*CH3CH(CH3)CH2C(CH3)CH3 → *CH3CH(CH3)CHC(CH3)CH3 + *H over Ru(10-15) was studied in rev-vdW-DF2 (remark: not checked against measurements), where its ΔE_rxn (species adsorbed separately) equals -0.66 eV.
Within RPBE//rev-vdW-DF2, the reaction HCOOH* + I* → HCOO* + HI* on Mo(111) (remark: not checked against measurements) is found to have a ΔE_rxn (species adsorbed separately) of 1.37 eV.
Within ωB97M-V//r2SCAN+rVV10, the reaction O-H* + Ru(dmpd)2 → O-Ru(dmpd)* + Hdmpd (Ru(dmpd)2 = bis(2,4-dimethylpentadienyl)ruthenium) on SiOCH, modeled as methylated amorphous SiO2 with 2.8 Si-CH3 and 1.4 OH per nm² (simulation cell cross-section 1.45 nm²) (remark: not checked against measurements; one patch of a glass that a learned potential made; the slab may have a lower form) is found to have a reaction energy to the adsorbed products, relative to the separated reactants of -0.57 eV, a reaction energy including product desorption, relative to the separated reactants of 0.95 eV and a desorption energy of the gaseous by-product of 1.52 eV.
Within optB88-vdW//rev-vdW-DF2, SiCl2OCH3* → SiClOCH3* + Cl* on the Si-terminated TaSi2(10-12) surface (remark: not checked against measurements) is found to have a ΔE_rxn (species adsorbed separately) of 0.15 eV.
Within ωB97M-V//r2SCAN+rVV10, the reaction O-H* + AlMe3 → O-AlMe2* + CH4 (AlMe3 = trimethylaluminium) at a full inhibitor layer of acetic acid (bound by AcOH + OH* → C2H3O2* + H2O; 5.4 per nm²) on amorphous Al2O3 with 7.2 OH/nm² (simulation cell cross-section 1.11 nm²) (remark: not checked against measurements; one patch of a glass that a learned potential made; the reference layer relaxed to a lower form; the slab has a lower form) is found to have a reaction energy to the adsorbed products, relative to the separated reactants of -0.68 eV and a reaction energy including product desorption, relative to the separated reactants of -2.06 eV.
The reaction [C4H4N]* + HfCl4 → Cl* + [C4H4N]HfCl3 at a full inhibitor layer of pyrrole (bound by pyrrole + OH* → C4H4N* + H2O; 3.3 per nm²), less one molecule per cell, on amorphous HfO2 with 6.7 OH per nm² (1.19 nm² cell) was studied in r2SCAN+rVV10 (remark: not checked against measurements; one patch of a glass that a learned potential made; the separated products may be too high), where its reaction energy including product desorption, relative to the separated reactants equals -0.16 eV.
Within rev-vdW-DF2, the elementary step SiH4(ads) + F(ads) → SiH3(ads) + HF(ads) on the Si-terminated (10-12) surface of NbSi2 (remark: not checked against measurements) is found to have a ΔE_rxn (species adsorbed separately) of 0.99 eV.
Within r2SCAN+rVV10, the reaction MoOF4 → MoF4* + O* at a full inhibitor layer of bis(dimethylamino)dimethylsilane (bound by SiMe2(NMe2)2 → SiC4H12N* + C2H6N*; 1.3 per nm²) on bare W(110) (1.48 nm² cell) (remark: not checked against measurements) is found to have a reaction energy to the adsorbed products, relative to the separated reactants of -3.37 eV.
Within r2SCAN on r2SCAN+rVV10 geometries, the reaction Si-H + H2O → Si-OH + H2 of one molecule with one Si-H bond in hydrogenated amorphous silicon carbonitride (a-SiCN:H, 21 at.% H, Si46N32C26H28 cell) (at one Si–H bond of length 1.49 Å chosen for a low saddle-point energy, with nearest neighbours 1 H, 1 N and 2 C for the attacked atom and 1 Si for the leaving atom) (remark: the same calculation in r2SCAN+rVV10 missed its lab check on reaction energies; the glass is a bond-switching model; this glass's gap and easiest reactions may be those of defects) is found to have a reaction energy (relative to the gas-phase molecule and pristine glass, by-product in the gas phase, negative if exothermic) of -0.94 eV.
Within HSE06-D3(BJ)//r2SCAN+rVV10, the reaction O-[C3H9Si]* + HfCl4 → O-HfCl3* + [C3H9Si]Cl at a full inhibitor layer of (dimethylamino)trimethylsilane (bound by SiMe3(NMe2) + H* → SiC3H9* + C2H7N; 2.7 per nm²) on amorphous MoO3 with 4.1 OH/nm² (model of the native oxide on Mo) (simulation cell cross-section 1.46 nm²) (remark: not checked against measurements; one patch of a glass that a learned potential made) is found to have a reaction energy to the adsorbed products, relative to the separated reactants of 0.61 eV and a reaction energy including product desorption, relative to the separated reactants of 0.26 eV.
the reaction CH2NH* → CHNH* + H* on Si-terminated C54-TiSi2(111) was studied in optB88-vdW//rev-vdW-DF2 (remark: not checked against measurements), where its ΔE_rxn (species adsorbed separately) equals 0.10 eV.
The etch step (*Si)2(*SiF)CF → the surface without it + CF2(g) (CF2 leaving, with its neighbour's F; C in place of the reacting Si atom) on Si(100)-(2×1), with one F on each dimer atom (1.18 nm² cell) was studied in HSE06-D3(BJ)//r2SCAN+rVV10 (remark: r2SCAN+rVV10 missed its lab check on desorption; for the first to leave a perfect terrace), where its reaction energy ΔE with the products at infinite separation equals 6.28 eV.